Simulation summary

Task: estimate the PET-OMat-S (machine-learned potential) result for GaAl5N3P3 (space group P3m1) (remark: without LO-TO splitting).
Answer: highest Γ-point phonon frequency 709 cm^-1

Task: estimate the DFT (r2SCAN) result for ordered Mg0.5Hg0.5Te0.5Se0.5 (space group Cm) (remark: without LO-TO splitting).
Answer: highest Γ-point phonon frequency 279 cm^-1

Q: What does DFT (r2SCAN) give for Ga2MgN4Si (space group I-42m) (+1.5% biaxial strain in the (001) plane) (remark: without LO-TO splitting)?
A: The highest Γ-point phonon frequency is 800 cm^-1.

Q: What does DFT (PBEsol) give for beta-platinum dioxide (space group Pnnm) (-4.5% uniaxial strain along [001]) (remark: without LO-TO splitting)?
A: The highest Γ-point phonon frequency is 703 cm^-1.
In the lab, unstrained PtO2 (α, P-3m1) shows a highest zone-centre phonon of 560 cm⁻¹ (Eg, highest of Raman-active modes only, Raman scattering).